[DFT-HSE06] diamond-cubic germanium, B diffusing interstitially, +1 charge state: migration barrier (in all three dimensions) = 0.52 eV
[RPA+ on HSE06's orbitals] InGaAs2, Br migration by the interstitial mechanism, ordered zinc-blende, charge +1 (remark: The program warned of gap_may_close; not checked against measurements): migration barrier (within the (0 0 1) plane) = 1.22 eV